Simulation summary

reaction Ru(CH3C(O)CHC(CH2)O)(acac)(CO)2* → Ru(acac)(CO)2* + CH3C(O)CHC(CH2)O* on Ru(10-15), acac: acetylacetonate | optB88-vdW//rev-vdW-DF2 (remark: this method puts whole depositions too far uphill) | surface reaction energy ΔE, each adsorbate in its own cell: -1.05 eV
dissociation of adsorbed BHF into adsorbed BF and H on Mo(110) | r2SCAN+rVV10//rev-vdW-DF2 (remark: not checked against measurements) | surface reaction energy ΔE, each adsorbate in its own cell: -0.29 eV